Calculated properties

Compound	Space group	Functional	Result
Sc4Pd3Pt2	No. 12	r2SCAN	average Bader volume of Sc 10.4 Å^3; average Bader volume of Pd 21.2 Å^3; average Bader volume of Pt 25.4 Å^3
Hf2FePd9	No. 123	r2SCAN	average Bader volume of Hf 12.3 Å^3; average Bader volume of Fe 11.3 Å^3; average Bader volume of Pd 16.5 Å^3
Co3B	No. 63	r2SCAN	average Bader volume of Co 9.9 Å^3; average Bader volume of B 7.2 Å^3
Fr3K(TeO3)2	No. 164	r²SCAN+rVV10	average Bader volume of Fr 39.8 Å^3; average Bader volume of K 19.1 Å^3; average Bader volume of Te 26.6 Å^3; average Bader volume of O 18.2 Å^3
(H3O)2H2P2O6	No. 56	r²SCAN+rVV10	average Bader volume of H 1.3 Å^3; average Bader volume of P 5.7 Å^3; average Bader volume of O 18.2 Å^3
Sc2GeSi	P21/m	r2SCAN	average Bader volume of Sc 11.8 Å^3; average Bader volume of Ge 25.6 Å^3; average Bader volume of Si 24.9 Å^3
Ca2Pd6Sb	No. 12	r2SCAN	average Bader volume of Ca 13.5 Å^3; average Bader volume of Pd 20.6 Å^3; average Bader volume of Sb 20.7 Å^3
CoSn2	I4/mcm	r2SCAN	average Bader volume of Co 13.7 Å^3; average Bader volume of Sn 20.4 Å^3
Hf2Mo2C3	No. 12	r2SCAN	average Bader volume of Hf 12.1 Å^3; average Bader volume of Mo 15.3 Å^3; average Bader volume of C 11.4 Å^3
NbVW	No. 129	r2SCAN	average Bader volume of Nb 15.5 Å^3; average Bader volume of V 11.7 Å^3; average Bader volume of W 19.8 Å^3
Sc4GeC2S	No. 187	r2SCAN	average Bader volume of Sc 10.1 Å^3; average Bader volume of Ge 29.4 Å^3; average Bader volume of C 17.9 Å^3; average Bader volume of S 22.9 Å^3
ZrRhAs	No. 216	r2SCAN	average Bader volume of Zr 14.1 Å^3; average Bader volume of Rh 19.8 Å^3; average Bader volume of As 22.0 Å^3
TiV2As3	No. 26	r2SCAN	average Bader volume of Ti 10.6 Å^3; average Bader volume of V 11.1 Å^3; average Bader volume of As 21.8 Å^3
Bi3O4At	P4/mmm	r2SCAN	average Bader volume of Bi 19.8 Å^3; average Bader volume of O 13.8 Å^3; average Bader volume of At 43.5 Å^3
SrAu2Al	Pnma	r2SCAN	average Bader volume of Sr 19.0 Å^3; average Bader volume of Au 32.3 Å^3; average Bader volume of Al 8.5 Å^3
CoTh6Cl15	No. 229	r²SCAN+rVV10	average Bader volume of Co 25.5 Å^3; average Bader volume of Th 22.2 Å^3; average Bader volume of Cl 34.3 Å^3
RbPuSn2Br8	No. 2	r²SCAN+U	average Bader volume of Rb 29.2 Å^3; average Bader volume of Pu 21.9 Å^3; average Bader volume of Sn 27.1 Å^3; average Bader volume of Br 41.6 Å^3
NpAsTe	P21/m	r²SCAN+rVV10	average Bader volume of Np 21.2 Å^3; average Bader volume of As 23.9 Å^3; average Bader volume of Te 33.1 Å^3
AuZnSb2	Cm	r2SCAN	average Bader volume of Au 24.1 Å^3; average Bader volume of Zn 14.9 Å^3; average Bader volume of Sb 27.3 Å^3
Ni(SO4)2	No. 12	r²SCAN+U+rVV10	average Bader volume of Ni 7.4 Å^3; average Bader volume of S 3.6 Å^3; average Bader volume of O 14.8 Å^3
CaGa2Se4	No. 97	r²SCAN+rVV10	average Bader volume of Ca 15.1 Å^3; average Bader volume of Ga 13.2 Å^3; average Bader volume of Se 32.8 Å^3
CsNiBr3	No. 194	r²SCAN+U+rVV10	average Bader volume of Cs 37.0 Å^3; average Bader volume of Ni 11.0 Å^3; average Bader volume of Br 33.9 Å^3
Ra3SeS2	No. 164	r²SCAN+rVV10	average Bader volume of Ra 32.8 Å^3; average Bader volume of Se 44.1 Å^3; average Bader volume of S 39.4 Å^3
EuCrF6	Fm-3m	r²SCAN+U	average Bader volume of Eu 15.7 Å^3; average Bader volume of Cr 7.4 Å^3; average Bader volume of F 16.6 Å^3
RbK2BiI6	No. 146	r²SCAN+rVV10	average Bader volume of Rb 29.9 Å^3; average Bader volume of K 23.2 Å^3; average Bader volume of Bi 24.6 Å^3; average Bader volume of I 57.8 Å^3
C18H15NO4	No. 2	r²SCAN+rVV10	average Bader volume of C 9.4 Å^3; average Bader volume of H 6.1 Å^3; average Bader volume of O 14.6 Å^3; average Bader volume of N 13.4 Å^3
AuPSe4	No. 2	r²SCAN+rVV10	average Bader volume of Au 25.8 Å^3; average Bader volume of P 15.2 Å^3; average Bader volume of Se 31.9 Å^3
Mn5Fe5Si6	No. 38	r2SCAN	average Bader volume of Mn 10.4 Å^3; average Bader volume of Fe 11.9 Å^3; average Bader volume of Si 13.4 Å^3
Ti3Ni4Ge2Si2	No. 71	r2SCAN	average Bader volume of Ti 10.3 Å^3; average Bader volume of Ni 12.7 Å^3; average Bader volume of Ge 18.9 Å^3; average Bader volume of Si 12.8 Å^3
Tl4Y3NpSe8	R-3m	r²SCAN+rVV10	average Bader volume of Tl 30.7 Å^3; average Bader volume of Y 15.4 Å^3; average Bader volume of Np 21.9 Å^3; average Bader volume of Se 34.0 Å^3
Cs3BiPu2Te6	No. 12	r²SCAN+rVV10	average Bader volume of Cs 40.7 Å^3; average Bader volume of Bi 27.1 Å^3; average Bader volume of Pu 23.9 Å^3; average Bader volume of Te 48.7 Å^3
FeCo2Pd6	C2/m	r2SCAN	average Bader volume of Fe 10.2 Å^3; average Bader volume of Co 11.1 Å^3; average Bader volume of Pd 15.5 Å^3